| Formula | Symmetry | Case | Theory | WF [eV] |
|---|---|---|---|---|
| BaPtZn | P-6m2 | (11-20) slab, thickness t = 17.5 Å | HSE06 | 2.70 |
| BaMg2Au | Cmcm | (001) slab, thickness t = 16.8 Å | PBEsol | 3.24 |